DFT results

Compound  Space group  Case  Functional  Remark  Surface formation energy [J/m^2]  lab value
LaSeF(11-20) surface  P63/mmc  4.2 Å thick film  LDA  doubtful: it includes the strain energy of another functional's geometry  0.71  -
intermetallic BaScAu(100) surface  P4/nmm  9.6 Å thick film  HSE12s+SOC  doubtful: it includes the strain energy of another functional's geometry  0.69  -
intermetallic Ba2SrMg(110) surface  P4/mmm  15.3 Å thick film  SevenNet-0 (machine-learned potential)  -  0.14  -
Sn2Si3C2Ge3(100) surface  I-4m2  7.5 Å thick film  r²SCAN  doubtful: it includes the strain energy of another functional's geometry  1.05  -
tantalum germanide (Ta2Ge)  I4/mcm  (101) surface, 8.0 Å thick film  r2SCAN+D3(BJ)  -  2.63  -
intermetallic Nb4W3Mo4(110) surface  C2/m  13.3 Å thick film  LDA  doubtful: it includes the strain energy of another functional's geometry  3.43  -
PdAu2Sn4  C2/m  (110) surface, 11.7 Å film  r2SCAN+SOC  doubtful: it includes the strain energy of another functional's geometry  0.82  -
Mg4La2PtAg  Amm2  (110) surface, 9.7 Å film  PBEsol  -  1.21  -
barium copper oxide (Ba3Cu2O5)  Immm  (010) surface, 6.1 Å thick film  r²SCAN  -  0.81  -
Sr2SbBr(101) surface  I41/amd  5.8 Å thick film  PBEsol  -  0.39  -
intermetallic Mg4Co(001) surface  C2/c  7.8 Å thick film  rMS-RPBEl  doubtful: it includes the strain energy of another functional's geometry  0.83  -
barium tin telluride (BaSn2Te3)  Pmc21  (110) surface, 12.3 Å thick film  HSE06  -  0.31  -
TiSe  Pnma  (110) surface, 9.0 Å film  PBEsol  -  1.48  -
Ba2Pt3Zn6  P-62m  (10-10) surface, 13.5 Å film  PBEsol  -  0.78  -
intermetallic PtPd4Cu4(001) surface  I4/mmm  7.4 Å thick film  EAM (force field)  -  1.74  -
rubidium tin chloride (RbSnCl3)  P21/m  (100) surface, 16.5 Å thick film  HSE06  -  0.09  -
intermetallic Zr2InAl(110) surface  Pmmm  7.5 Å thick film  r²SCAN  -  1.46  -
ramsdellite TiO2  Pnma  (100) surface, 9.4 Å film  HSE06  doubtful: it includes the strain energy of another functional's geometry  0.53  TiO2 (rutile, P42/mnm): mean surface energy = 2.2 J/m² (anhydrous surface)
intermetallic Ta8Cr(110) surface  I4/mmm  20.6 Å thick film  HISS  doubtful: it includes the strain energy of another functional's geometry  2.69  -
ZrCo2P2  I4/mmm  (100) surface, 3.7 Å film  r²SCAN  doubtful: it includes the strain energy of another functional's geometry  1.91  -
sodium copper carbide (NaCuC2)  P4/mmm  (110) surface, 7.9 Å thick film  HISS  doubtful: it includes the strain energy of another functional's geometry  0.18  -
InSbO3(11-20) surface  R3m  11.9 Å thick film  LDA  doubtful: it includes the strain energy of another functional's geometry  0.98  -
SrCa4Ag2  P21/m  (100) surface, 7.7 Å film  LDA  doubtful: it includes the strain energy of another functional's geometry  0.66  -
calcium zinc germanide (CaZnGe)  P-62m  (10-10) surface, 17.9 Å thick film  HSE06  doubtful: it includes the strain energy of another functional's geometry  1.08  -
strontium zinc oxide (SrZnO2)  Pnma  (010) surface, 6.6 Å thick film  r²SCAN  -  1.08  -
CoAsTe(001) surface  P213  5.9 Å thick film  r2SCAN+rVV10  -  1.02  -
Tl2WCl4Br2  C2/m  (110) surface, 11.4 Å film  HSE06  doubtful: it includes the strain energy of another functional's geometry  0.01  -
sodium aluminum iodide (NaAlI4)  I-4  (100) surface, 14.3 Å thick film  LDA  doubtful: it includes the strain energy of another functional's geometry  0.05  -
LaPdAuSn2  P4/nmm  (100) surface, 9.2 Å film  r²SCAN  -  0.96  -
hafnium telluride (Hf5Te4)  I4/m  (101) surface, 10.5 Å thick film  PBEsol  -  1.35  -
CuGeP2(110) surface  I-42d  3.7 Å thick film  optB88-vdW  doubtful: it includes the strain energy of another functional's geometry  0.94  -
perovskite SrHfS3  Pnma  (100) surface, 3.5 Å film  HISS+SOC  doubtful: it includes the strain energy of another functional's geometry  0.96  -